Computed values

gas-phase reaction Co(iPr-amd)2 → Co(iPr-amd) + iPr-amd, iPr-amd: N,N'-diisopropylacetamidinate; PBE0-D3(BJ) (remark: not checked against measurements); enthalpy of reaction at 298 K 408.7 kJ mol⁻¹; reaction entropy ΔS at T = 298 K and p = 1 bar 199 J/(mol K)
gas-phase proton-transfer reaction SiCl4 + HCOOH → SiCl3OCHO + HCl; CCSD(T)//ωB97X-D3(BJ); ΔH_rxn at 298 K -2.6 kJ mol⁻¹
gas-phase reaction cyclo[C(CH2CH3)(SiCl3)CHCHCHCH] → cyclo[C(SiCl3)CHCHCHCH] + C2H5; r2SCAN-D4//PBE0-D3(BJ); enthalpy of reaction at 298 K 256.7 kJ mol⁻¹
the gas-phase reaction Si(CH3)3(OC(CH3)(CHC(CH3)(O))) → Si(CH3)3(OC(CH2)(CHC(CH3)(O))) + H; RPBE//PBE0-D3(BJ) (remark: not checked against measurements); enthalpy of reaction at 298 K 344.9 kJ mol⁻¹
the gas-phase reaction Al(Me-amd)(CH3)2 → Al(CH3NC(CH2)NCH3)(CH3) + CH4, Me-amd: N,N'-dimethylacetamidinate; r2SCAN-D4//PBE0-D3(BJ) (remark: not checked against measurements); enthalpy of reaction at 298 K 137.3 kJ mol⁻¹
addition WOF4(g) + SiH2Cl2(g) → W(SiH2ClO)ClF4(g); r2SCAN-D4//ωB97X-D3(BJ) (remark: not checked against measurements); ΔH_rxn at 298 K -44.5 kJ mol⁻¹
gas-phase reaction Sc(Me-amd)3 + H2O → Sc(OH)(Me-amd)2 + HMe-amd, Me-amd: N,N'-dimethylacetamidinato; r2SCAN-D4//PBE0-D3(BJ) (remark: not checked against measurements); enthalpy of reaction at 298 K 12.4 kJ mol⁻¹
gas-phase reaction Rh(acac)(chd) + H2 → RhH(chd) + Hacac, acac: acetylacetonato, chd: 1,3-cyclohexadiene; PBE0-D3(BJ) (remark: not checked against measurements); enthalpy of reaction at 298 K 162.7 kJ mol⁻¹; reaction entropy ΔSr (298 K, 1 bar) 86 J/(mol K)
gas-phase reaction Al(C2H5)2(CH3O) → Al(C2H5)(CH3O)(CH2) + CH3; PBE0-D3(BJ) (remark: not checked against measurements); enthalpy of reaction at 298 K 338.7 kJ mol⁻¹; reaction entropy ΔS at T = 298 K and p = 1 bar 164 J/(mol K)
gas-phase reaction TiH4 + H2S → TiH3(SH) + H2; PBE0-D3(BJ) (remark: not checked against measurements); enthalpy of reaction at 298 K -141.0 kJ mol⁻¹; reaction entropy ΔSr (298 K, 1 bar) -1 J/(mol K)
the gas-phase reaction CoCp(CO)2 + H2O → Co(OH)(CO)2 + CpH; CCSD(T)//PBE0-D3(BJ) (remark: not checked against measurements; a ground state's spin is unsure; a large T1 diagnostic); enthalpy of reaction at 298 K 218.4 kJ mol⁻¹
the gas-phase protolysis Rh(C2H4)2Cp + CH3OH → Rh(C2H4)2(CH3O) + CpH; r2SCAN-D4//ωB97X-D3(BJ) (remark: the same calculation in ωB97M-V missed its lab check on transition metals' reaction enthalpies); ΔH_rxn at 298 K 153.3 kJ mol⁻¹
gas-phase reaction CuF → Cu + F; RPBE//PBE0-D3(BJ); enthalpy of reaction at 298 K 400.8 kJ mol⁻¹
gas-phase metathesis [Pt(acac)2] + Zn(C2H5)2 → [Pt(C2H5)(acac)] + Zn(C2H5)(acac), acac: acetylacetonate; PBE0-D3(BJ)//ωB97X-D3(BJ) (remark: not checked against measurements; a species has a lower, rearranged form); ΔH_rxn at 298 K -27.8 kJ mol⁻¹
gas-phase reaction CH3CH(CH3)CH(CH3)CH3 → 2 CH3CHCH3; RPBE//PBE0-D3(BJ) (remark: not checked against measurements); enthalpy of reaction at 298 K 271.6 kJ mol⁻¹
the gas-phase protolysis WCl6 + CH3CH(CH3)OH → W(CH3CH(CH3)O)Cl5 + HCl; ωB97M-V//ωB97X-D3(BJ) (remark: this method missed its lab check on transition metals' reaction enthalpies); ΔH_rxn at 298 K -74.9 kJ mol⁻¹; molar Gibbs energy change on reaction at 100 °C and a pressure of 1 bar -73.8 kJ mol⁻¹; molar Gibbs energy change on reaction at 200 °C and a pressure of 1 bar -72.9 kJ mol⁻¹; molar Gibbs energy change on reaction at 300 °C and a pressure of 1 bar -72.0 kJ mol⁻¹; molar Gibbs energy change on reaction at 400 °C and a pressure of 1 bar -71.1 kJ mol⁻¹
the gas-phase reaction Rh(acac)(cod) → Rh(CH3)(cod) + CH3C(O)CHCO, acac: acetylacetonate, cod: 1,5-cyclooctadiene; ωB97M(2)//PBE0-D3(BJ) (remark: not checked against measurements); enthalpy of reaction at 298 K 313.5 kJ mol⁻¹
gas-phase reaction Al(CH3)3 + Si(O)(OSiH3)3 → Al(CH2)(CH3)2 + Si(OH)(OSiH3)3, second reactant: a molecular model of a non-bridging oxygen, which is an Si-O radical; surface modeled: silica; PBE0-D3(BJ)//ωB97X-D3(BJ) (remark: not checked against measurements; the pair has a much lower bound form, so the molecule may stay on the site instead); ΔH_rxn at 298 K -94.9 kJ mol⁻¹
gas-phase reaction Rh(iPr-amd)(cod) + NH3 → Rh(NH2)(cod) + HiPr-amd, cod: 1,5-cyclooctadiene, iPr-amd: N,N'-diisopropylacetamidinato; ωB97M(2)//PBE0-D3(BJ) (remark: not checked against measurements); enthalpy of reaction at 298 K 153.8 kJ mol⁻¹
gas-phase reaction PH2(tBu) + NH3 → PH(tBu)(NH2) + H2; ωB97M-V//PBE0-D3(BJ) (remark: not checked against measurements); enthalpy of reaction at 298 K 18.6 kJ mol⁻¹; ΔG (298 K, 1 bar) 27 kJ mol⁻¹; ΔG (500 K, 1 bar) 33 kJ mol⁻¹; ΔG (700 K, 1 bar) 37 kJ mol⁻¹
gas-phase reaction Al(OtBu)3 + H2S → Al(OtBu)2(SH) + tBuOH; PBE0-D3(BJ) (remark: not checked against measurements); enthalpy of reaction at 298 K 20.2 kJ mol⁻¹; reaction entropy ΔSr (298 K, 1 bar) 42 J/(mol K)
gas-phase reaction Ru(EtCp)(dmpd) + Si(OH)4 → Ru(OSi(OH)3)(EtCp) + Hdmpd, second reactant: a molecular model of a silanol, in a model with no Si-H; surface modeled: silica; Hdmpd: 2,4-dimethyl-1,3-pentadiene, dmpd: 2,4-dimethylpentadienyl; PBE0-D3(BJ)//ωB97X-D3(BJ) (remark: not checked against measurements; the new group bends back onto the metal, which a surface may not allow); ΔH_rxn at 298 K 154.5 kJ mol⁻¹
gas-phase reaction SiH2Cl2 → SiHCl + HCl; r2SCAN-D4//PBE0-D3(BJ); enthalpy of reaction at 298 K 296.5 kJ mol⁻¹
gas-phase abstraction Ru(cymene)(tmm) + OH → Ru(cyclo[C(C(CH3)2)CHCHC(CH3)CHCH])(tmm) + H2O, cymene: p-cymene, tmm: trimethylenemethane; PW6B95-D3(BJ)//ωB97X-D3(BJ) (remark: the same calculation in ωB97M-V missed its lab check on transition metals' reaction enthalpies); ΔH_rxn at 298 K -132.6 kJ mol⁻¹